Simulation summary

| compound | space group | case | method | volume [Å³ per atom] |
|---|---|---|---|---|
| Y3LuSb2Te2 | Cm, monoclinic | - | r2SCAN | 29.2 |
| Hg3Zn2Te5 | I-4m2 | -2.4% uniaxial strain along [001] | BEEF-vdW | 34.7 |
| ScPdP | F-43m, cubic | - | LDA | 16.9 |
| HfSeTe | P3m1, trigonal | - | r2SCAN+D3(BJ) | 28.0 |